compound & space group & functional & remark & enthalpy of formation [eV per atom] \\
\hline
NiCoCaSiGe & P4mm & PBEsol & - & -0.6 \\
Ti3NbSi2 & Cmcm & BEEF-vdW & - & -0.7 \\
Pt$_2$Ta$_2$HfS$_{10}$ & C2/m & LDA & doubtful: it includes the strain energy of another functional's geometry & -1.1 \\
LaZr2Pb & Cmcm & MACE-MPA-0 (machine-learned potential) & - & -0.3 \\
GaAlIr$_2$Fe$_2$Ti$_2$ & P$\bar{4}$m2 & MACE-MPA-0 (machine-learned potential) & - & -0.7 \\
CuZn$_2$Y$_2$ & C2/m & LDA & - & -0.3 \\
Zn$_2$Mg$_5$Se$_3$Te$_4$ & R3m & vdW-DF & doubtful: it includes the strain energy of another functional's geometry & -1.0 \\
SrNa$_2$Se$_2$ & P$\bar{3}$m1 & RPA@r²SCAN & doubtful: it includes the strain energy of another functional's geometry & -1.7 \\
AlZnCuSe$_3$ & Cm & SevenNet-l3i5 (machine-learned potential) & - & -0.7 \\
Ba$_3$GeO$_5$ & P$\bar{4}$3m & OFR2 & - & -2.5 \\
Ga$_3$Co$_2$Zr$_3$ & P$\bar{6}$2m & PBEsol & - & -0.6 \\
ScB$_3$N$_4$ & Amm2 & PET-OMat-S (machine-learned potential) & - & -0.8 \\
AlInCu$_2$O$_4$ & P2/m & r²SCAN+D4 & doubtful: it includes the strain energy of another functional's geometry & -1.8 \\
Ta2MoMn & Fm-3m & MACE-MPA-0 (machine-learned potential) & - & -0.2 \\
SnAsO$_4$ & I$\bar{4}$m2 & PBEsol & - & -1.3 \\
NbZr$_5$Si$_4$ & P4/m & r2SCAN & - & -0.9 \\